DFT results

PBE0-D3(BJ) on r²SCAN+rVV10 geometries gives the reaction Si-O + H2 → Si-H + H-O of one molecule with one Si-O bond in Si36O75H6 model of amorphous SiO2 with a 1:6 OH-to-Si ratio (attack at the Si of one SiO4 unit, 1.61 Å bond taken as typical, leaving O shared by 2 Si with a bridging angle of 157°) (remark: the same calculation in r2SCAN+rVV10 missed its lab check on reaction energies; the glass is a bond-switching model) an energy of reaction from the separated gas molecule and glass, negative when energetically favored of 1.16 eV.